Calculated properties

We ran r²SCAN+rVV10 on layered hexagonal ZnO co-doped with 16.7 cat% Li and 16.7 cat% In, held flat (no applied stress, one SQS realization with cell contents Zn32Li8In8O48) and found that its effective coordination number of Zn is 4.2, its mean bond length of Zn is 2.019 Å, its effective coordination number of Li is 4.1, its mean bond length of Li is 2.043 Å, its effective coordination number of In is 4.8 and its mean bond length of In is 2.104 Å. When a surface Cu atom (bonded to 8 Cu, and to S of the adsorbate; 0.1 Å above the adsorbate-free surface's top heavy atom) beside intact adsorbed H2S on adsorbate-free Cu (100) facet (surface coverage 0.99 nm⁻²) is calculated with r²SCAN+rVV10, the shortest bond length Cu-Cu is 2.55 Å, the longest bond length Cu-Cu is 2.56 Å and the bond length Cu-S (to the adsorbate) is 2.34 Å. When a Si dangling bond (backed by two Si and one O) near the interface of SiO2 on Si(001) (1.2 Å into the Si from interface 1, total charge 0, reaction: Si-F + H2O → Si-OH + HF) is calculated with r²SCAN + transition-state theory with a kT/h prefactor (remark: one path at one site in one model; not checked against measurements), the log10 of the zero-point-corrected forward rate per second (at 125 °C) is -5.1, the log10 of the zero-point-corrected forward rate per second (at 400 °C) is 2.5, the log10 of the zero-point-corrected reverse rate per second (at 125 °C) is 0.3 and the log10 of the zero-point-corrected reverse rate per second (at 400 °C) is 5.7. When the aluminum–gallium complex (Al_Hf–Ga_Hf) in ordered Hf0.5Zr0.5O2 [No. 7] (polar orthorhombic phase, Hf and Zr in alternate (001) planes, charge -1, spin 1/2, about C1 symmetry, nucleus: O with 1 Al at 2.04 Å, 1 Hf at 2.05 Å, 1 Zr at 2.18 Å and 1 O at 2.23 Å, 2.23 Å from the atom with the most spin) is calculated with r²SCAN on HSE06 geometries (remark: this charge is never the stable one), the quadrupole coupling eQVzz/h of ¹⁷O is -3.10 MHz and the net spin on the atom (in its Voronoi cell) is 0.262 electrons. When the reaction SiH3CH3* → CH3* + SiH3* on Si-terminated NbSi2(10-12) precovered with 7.8 CH3 per nm² (1.53 nm² cell) is calculated with rev-vdW-DF2 (remark: this method missed its lab check on clean surfaces' barriers; the barrier may be far too high, as the path may not begin at the reactant's lowest pose; the surface itself rearranges; the layer rearranges into a higher form than its reference, and a lower one may exist; may include a further rebuilding of the surface; the clean surface was searched harder than the layer; only an estimate, as no saddle converged; it binds differently on the clean surface), the energy of the transition state less that on the clean surface, both relative to the gas is 0.83 eV. We ran LC-ωPBE-D3(BJ)/SMD//B3LYP-D4 on acid hydrolytic scission of the B–N bond in B(NH2)2–NHB(NH2)2 by H3O⁺ in water (boron nitride cluster model) (extra explicit waters: 3, etchant: 1 M, mechanism: associative) (remark: this method missed its lab check; the change with temperature is unreliable; probably overstates the barrier, as another protonated group would leave first) and found that its log10 of the Eyring rate per bond in s⁻¹ (80 °C, 1 mol/L of etchant) is 4.4 and its log10 of the Eyring rate per bond in s⁻¹ (160 °C, 1 mol/L of etchant) is 6.0. We ran r²SCAN on HSE06 geometries on O on C's site next to Sn on C's site in C [Fd-3m] (charge -1, spin 1/2, about C1 symmetry, nucleus: C with 3 C at 1.48 to 1.54 Å and 1 Sn at 2.22 Å, 2.97 Å from the atom with the most spin) (remark: in a test radical the isotropic part was over 25% off the all-electron value) and found that its isotropic ¹³C hyperfine coupling a is 27.6 MHz and its axial ¹³C hyperfine coupling b (A∥ = a + 2b) is 5.15 MHz. We ran r²SCAN+rVV10//rev-vdW-DF2 on SiH2I adsorbed on Si-terminated MnP-type RhSi(011) (axes b < a < c) precovered with 8.2 I per nm² (1.58 nm² cell) (remark: the same calculation in rev-vdW-DF2 missed its lab check on clean surfaces; the layer rearranges into a higher form than its reference, and a lower one may exist; an adsorbed state may be short-lived) and found that its formation energy (against SiH4(g), HI(g) and H2(g)) is -0.02 eV and its change in adsorption energy from the clean surface (positive if weaker) is 2.47 eV. When the band of the O-H stretch of weakly hydrogen-bonded OH bonded to Si (the lower in wavenumber of 2 such; one mode per cell) at the reacting site before the step O-SiMe3* + ZrCl4 → O-ZrCl3* + SiMe3Cl (earlier: SiMe3(NMe2) binds at O-H and loses NMe2 as HNMe2) on hydroxylated α-cristobalite SiO2(101) (single silanols, 4.9 OH/nm²) (lateral cell size 1.6 nm²) is calculated with r²SCAN+rVV10 (remark: such values missed their lab check in r2SCAN+rVV10; rough for a hydrogen-bonded group), the anharmonic wavenumber (Morse estimate) is 3499 cm-1. We ran LAK with a full core hole on r²SCAN geometries on an O atom (neighbours Ga at 1.81 Å (which has 4 O), Zn at 1.93 Å (4 O), Ga at 1.93 Å (5 O); 3.43 Å from the defect) at an O vacancy (charge +2; the missing O was bonded to 2 Ga and 1 Zn; nearest metals Ga at 1.9 Å, Ga at 2.0 Å, Zn at 2.0 Å, Zn at 3.2 Å and Ga at 3.3 Å) in a-Ga-Zn-O (cation ratio Ga:Zn = 2:1) (remark: such values missed their lab check; a learned potential made the glass; includes a lasting rearrangement of the glass) and found that its shift of the onset of the O K-edge absorption (relative to the same atom without the defect) is -0.23 eV and its shift of the centroid of the O K-edge absorption (relative to the same atom without the defect) is 0.10 eV. We ran r²SCAN on PBEsol geometries on randomly distributed substitutional S on Rh sites in Rh [No. 225] (c = 5.8/100 per lattice site) (remark: many defects may have changed form on relaxing) and found that its density of states at the Fermi level is 1.2 states/(eV atom). When gaseous GaCl2(iPr-amd) (name: dichloro(N,N'-diisopropylacetamidinato)gallium) is calculated with ωB97M-V//ωB97X-D3(BJ), the Ga 4s share of the extra electron's orbital in the relaxed anion is 35 %, the Ga 4p share of the extra electron's orbital in the relaxed anion is 24 %, the Cl 3p share of the extra electron's orbital in the relaxed anion is 20 %, the N 2p share of the extra electron's orbital in the relaxed anion is 10 %, the share of the extra electron's orbital in the relaxed anion that lies outside the free atoms' occupied shells is 5 % and the root-mean-square radius of the extra electron's orbital in the relaxed anion is 2.1 Å. When an N atom (bonded to 2 H and C, and to Ti of the surface) of intact adsorbed MeNH2 on pristine C54 TiSi2(001) (surface coverage 0.64 nm⁻²) is calculated with RPBE ΔSCF on r²SCAN+rVV10 geometries (remark: its lab check passed, but had no case like this; the thin slab distorts; the surface is metastable, as it has a lower form), the core-level N 1s binding energy (from the Fermi level, calibrated to one measured line) is 400.57 eV. We ran HSE06 (partly with r²SCAN force constants) + T-matrix and Boltzmann transport on gold in an interstitial position (Au_i) in wurtzite AlN [No. 186] (q = +1, defect density 1×10²⁰ cm⁻³, without phonon-carrier scattering) (remark: the same calculation in r2SCAN missed its lab check on dopants that give free carriers; the defect's scattering is probably a little low; rough, as an atom is too loosely held to be harmonic) and found that its lattice thermal conductivity at 300 K (perpendicular to c) is 85.5 W/(m K) and its lattice thermal conductivity at 300 K (along c) is 87.1 W/(m K). We ran binary-encounter-Bethe (BEB) theory on Hartree-Fock orbitals with an ωB97M-V threshold on gaseous Sn(dmae)2 (name: bis(2-dimethylaminoethoxo)tin) (remark: this method missed its lab check) and found that its peak total electron-impact ionization cross section is 31.8 Å². When an O atom (neighbours Ga at 1.86 Å (which has 3 O), Zn at 1.96 Å (4 O), Zn at 2.02 Å (5 O), Zn at 2.03 Å (5 O); 2.9 Å from the defect) at an O vacancy (charge 0; the missing O was bonded to 1 In, 1 Ga and 2 Zn; nearest metals Ga at 1.4 Å, Zn at 1.6 Å, Zn at 1.7 Å, In at 2.7 Å and Zn at 3.3 Å) in amorphous 5:1:6 indium-gallium-zinc oxide is calculated with r²SCAN ΔSCF (remark: not checked against measurements; a learned potential made the glass), the core-level O 1s binding-energy shift (relative to its element's mean in the defect-free film) is 0.60 eV.